{"compound": "the gas-phase ion-pair formation e⁻ + CHFBrI → CHBrI⁺ + F⁻ + e⁻", "method": "r²SCAN-D4//ωB97X-D3(BJ)", "remark": "not checked against measurements", "thermochemical threshold energy at 0 K [eV]": 9.06}